First-principles data

rev-vdW-DF2 run on crystalline Ga(NH3)Cl3, molecular crystal, space group Pbca, 8 formula units per primitive cell, hypothetical packing copied from the Al analogue finished: crystal density = 2.262 g/cc, min(a, b, c) = 9.849 angstrom, second-shortest cell length = 9.972 angstrom, length of the longest crystallographic axis = 11.547 angstrom, lowest zone-center optical phonon frequency = 15 cm⁻¹
r²SCAN+rVV10 run on yttrium-doped wurtzite Zn0.67Mg0.33O (8.33% of the cation sites) with 4.17% compensating cation vacancies, stress-free, one quasi-random Zn26Mg16Y4O48 cell finished: theoretical density = 4.659 g/cc, effective polar phonon frequency perpendicular to c = 388 cm⁻¹, ω_eff,∥ of the polar phonons (∥ c) = 340 cm⁻¹
rev-vdW-DF2 run on solid Zn(C14H24N)(Et) (C14H24N has SMILES Cc1c(C)c(C)[c-](CCCN(C)C)c1C), molecular crystal, space group Pna21, 4 formula units per primitive cell finished: crystal density = 1.251 g/cc, min(a, b, c) = 10.475 angstrom, second-shortest cell length = 12.156 angstrom, length of the longest crystallographic axis = 12.544 angstrom
r²SCAN+rVV10 run on wurtzite AlN with Zn on 8.33% of the cation sites and Hf on 8.33% of the cation sites, (0001) film at -1% biaxial strain, one quasi-random Al40Zn4Hf4N48 cell finished: theoretical density = 4.411 g/cc, effective polar phonon frequency perpendicular to c = 649 cm⁻¹, ω_eff,∥ of the polar phonons (∥ c) = 546 cm⁻¹